Simulation summary

Mn-Pt compound Mn5Pt (space group P-62m, hexagonal) by hybrid DFT (HSE06) => theoretical band gap E_g 0.0 eV
SnSb2Te4 (space group R-3m, rhombohedral), +0.75% strain applied along the [1-100] axis by hybrid DFT (HSE06) => theoretical band gap E_g 0.5 eV
PbGe2Si5 (space group Pmm2, orthorhombic), pressure: 8 GPa by DFT-LDA => theoretical band gap E_g 0.0 eV
Ta5AgIn4 (space group P4/mmm), at 4 GPa by DFT (PBEsol) => theoretical band gap E_g 0.0 eV
potassium zirconium tantalum nitride K2ZrTaN6 (space group P4/mmm, tetragonal), P4/mmm ordering, 67% unlike pairs by hybrid DFT (HSE06) => theoretical band gap E_g 0.0 eV
In5Al2Sb7 (space group I-4m2), on the lattice of Ga5Al2Sb7 by DFT (PBEsol) => theoretical band gap E_g 0.5 eV
Ta3AgAu (space group Cm) by hybrid DFT (HSE06) => theoretical band gap E_g 0.0 eV
cesium thallium chloride Cs2TlCl5 (space group I4mm, tetragonal), -1.5% strain applied along the [110] axis by DFT-LDA => theoretical band gap E_g 1.7 eV
TiRh (space group P4/mmm), +1% biaxial strain in the (001) plane by DFT (r2SCAN) => theoretical band gap E_g 0.0 eV; vs observed: unstrained TiRh (phase not stated): band gap 0 eV (a metal, no gap)
CdGePAs (space group Cc, monoclinic) by hybrid DFT (HSE06) => theoretical band gap E_g 1.1 eV
Li6PO5Br (space group F-43m), +1% biaxial strain in the (001) plane by hybrid DFT (HSE06) => theoretical band gap E_g 7.0 eV
Ta-Nb compound Ta5Nb4 (space group I4/mmm, tetragonal) by OFR2 => theoretical band gap E_g 0.0 eV
ordered GaSb0.25As0.75 (space group P63mc, hexagonal) by hybrid DFT (HSE06) => theoretical band gap E_g 0.9 eV; vs observed: GaSb0.25As0.75 (alloy, F-43m): band gap 1.08 eV (film, 300 K, photoemission)
tetragonal scheelite BVO, -3% strain applied along the [001] axis by vdW-DF2 => theoretical band gap E_g 2.2 eV
PbReF6 (space group R-3m) by DD-RSH-CAM => theoretical band gap E_g 6.1 eV
Ga4Al2N5P (space group Cm, monoclinic) by DFT (PBEsol) => theoretical band gap E_g 0.0 eV
lead tin zinc selenide PbSnZnSe3 (space group I4mm, tetragonal), pressure: 4 GPa by hybrid DFT (HSE06) => theoretical band gap E_g 0.0 eV
lead cadmium bromide Pb2CdBr6 (space group P-31m, trigonal), -1.5% strain along the [11-20] axis, no transverse cell relaxation by hybrid DFT (HSE06) => theoretical band gap E_g 3.6 eV
C6F4I2 (space group P21/c) by HSE06+D3(BJ) => theoretical band gap E_g 4.0 eV
cubic perovskite BaNbO3, under biaxial strain of +2% in the (110) plane, other dimensions fixed by DFT-LDA => theoretical band gap E_g 0.0 eV
Ba3Sr3Pb2SbGe3 (space group C2, monoclinic) by HSE12s+SOC => theoretical band gap E_g 0.0 eV
Ca2PdAu3In2 (space group P3m1), at 2 GPa by hybrid DFT (HSE06) => theoretical band gap E_g 0.0 eV
Ti-Fe-Ir compound Ti2FeIr (space group P4/mmm, tetragonal) by r2SCAN+SOC => theoretical band gap E_g 0.0 eV
Ag-Sn compound Ag8Sn3 (space group C2/m, monoclinic) by hybrid DFT (HSE06) => theoretical band gap E_g 0.0 eV